Computed values

crystal; system; functional; remark; C 1s binding energy (referenced to the vacuum level of the adsorbate-free surface, calibrated to one measured line) [eV]
α-cristobalite SiO2(101) slab with single (Q3) silanols at a coverage of 4.9 nm⁻²; "C atom (in a molecule with no bond to the surface; bonded to O and Co; one of 6 alike) of intact adsorbed dicobalt hexacarbonyl tert-butylacetylene, adsorbate coverage of 0.61 per nm²"; r²SCAN ΔSCF on r²SCAN+rVV10 geometries; "its lab check passed, but had no case like this; less sure, as electrons probably drifted into a level that the hole pulls down"; 292.86